First-principles data

When ScB4N5 [Imm2] is calculated with DFT-r2SCAN, the volume is 7 Å³ per atom. When Co5Pb [Cmmm] (spins ferromagnetic) is calculated with DFT-PBEsol, the volume is 12 Å³ per atom. We ran HSE06+D3(BJ) on monoclinic C6H9GaF3NO [#14] and found that its volume is 10 Å³ per atom. We ran PET-MAD-S 1.6 (machine-learned potential) on orthorhombic ordered Mg0.5Cd0.5S [#38] and found that its volume is 25 Å³ per atom. When tetragonal YAlO2S [#99] (ε_biax = -3.6% in the (001) plane) is calculated with DFT-r2SCAN, the volume is 14 Å³ per atom. We ran DFT-r2SCAN on cubic Sc2PdCu [#225] and found that its volume is 17 Å³ per atom. We ran DFT-r2SCAN on tetragonal Ca3RuFe2O9 [#123] (remark: doubtful) and found that its volume is 11 Å³ per atom. We ran PBEsol+D3(BJ) on trigonal Ga3Se2S [#156] (ε_biax = -1.5% in the (0001) plane) and found that its volume is 22 Å³ per atom.